Simulation summary

At the DFT-LDA level, In4PAs3 in Pc shows an E − E(Pmm2 ordering) of 0.054 meV atom⁻¹.
At the HSEsol level, Pb2ZrGeO6 in I4mm (Amm2 order with 100% unlike pairs) (remark: doubtful: it includes the strain energy of another functional's geometry) shows an E − E(Pmm2 ordering) of -20.98 meV atom⁻¹.
According to DFT-LDA, In2SbAs in P-4m2 (P-4m2 order with 67% unlike pairs) (remark: doubtful: it includes the strain energy of another functional's geometry) has an E − E(Pmm2 ordering) of 2.322 meV atom⁻¹.
According to DFT (PBE), WMoO6 in Cmcm (Cmcm order with 100% unlike pairs) (remark: doubtful: the cells may differ in a second way, such as a distortion that only some of them made, so their differences needn't come from the stated change) has an E − E(Pmm2 ordering) of 2.605 meV atom⁻¹.
According to rev-vdW-DF2, Mo2S3Se in P21/m has an E − E(Pmm2 ordering) of -0.603 meV atom⁻¹.
According to r2SCAN meta-GGA, Ga4AsSb3 in Amm2 (Amm2 order with 42% unlike pairs) has an E − E(Pmm2 ordering) of 8.352 meV atom⁻¹.
At the DFT-LDA level, Mg4SSeTe2 in Aem2 shows an E − E(Pmm2 ordering) of -18.30 meV atom⁻¹.
According to DFT-LDA, BaSrZr2O6 in Amm2 (remark: doubtful: it includes the strain energy of another functional's geometry) has an E − E(Pmm2 ordering) of -6.719 meV atom⁻¹.
According to PBE+D3(BJ), W2S3Se in Pmc21 has an E − E(Pmm2 ordering) of -2.013 meV atom⁻¹.
At the PET-OMat-S (machine-learned potential) level, TaNbN2 in Imm2 shows an E − E(Pmm2 ordering) of -1.405 meV atom⁻¹.
At the DFT (PBEsol) level, Nb2CN in Pmmm (Pmmm order) shows an E − E(Pmm2 ordering) of 15.76 meV atom⁻¹.
According to DFT-LDA, BaSrTi2O6 in P4/mmm (remark: doubtful: the cells may differ in a second way, such as a distortion that only some of them made, so their differences needn't come from the stated change) has an E − E(Pmm2 ordering) of 3.321 meV atom⁻¹.
At the DFT-LDA level, Ba2HfTiO6 in Fm-3m (remark: doubtful: the cells may differ in a second way, such as a distortion that only some of them made, so their differences needn't come from the stated change) shows an E − E(Pmm2 ordering) of -7.836 meV atom⁻¹.
At the DFT (PBE) level, Hf3ZrO8 in P-1 shows an E − E(Pmm2 ordering) of -0.103 meV atom⁻¹.
According to DFT-LDA, Ga3AlAsP2Sb in Aem2 (remark: doubtful: it includes the strain energy of another functional's geometry) has an E − E(Pmm2 ordering) of -12.68 meV atom⁻¹.